DFT results

Calculations on BaCrSi4O10 (P4/ncc) with r2SCAN+U shifted to the HSE06 gap yield a long-wavelength limit of the optical refractive index n∞ of 1.60, an optical dielectric constant of 2.58, a refractive index at a wavelength of 589 nm of 1.62, a birefringence in the long-wavelength limit of 0.013, a Δn(589 nm) of 0.016 and an Abbe no. of 58. Calculations on Pt₃PdMn₂ (Pmc2₁) with DFT (r2SCAN) yield an avg. Bader charge (Mn) of 1.02 e, an avg. Bader charge (Pd) of -0.30 e and an avg. Bader charge (Pt) of -0.58 e. With r2SCAN+rVV10, we obtain for C₂H₁₈F₆N₈O₂Si (P1̄) an avg. Bader charge (Si) of 3.41 e, an avg. Bader charge (C) of 1.83 e, an avg. Bader charge (O) of -1.25 e, an avg. Bader charge (N) of -1.08 e, an avg. Bader charge (H) of 0.51 e and an avg. Bader charge (F) of -0.87 e. With r2SCAN shifted to the HSE06 gap, we obtain for PuAgSrS₃ (Cmcm) a calculated absorption edge offset above Eg of 0.43 eV, a photon energy hν at the 10 per micron onset of direct absorption of 3.78 eV, a coefficient of direct absorption for 589 nm light of 0.53 per μm and an ideal solar conversion efficiency of a 0.5 micron thick PV cell without phonon-assisted absorption of 14.8 %.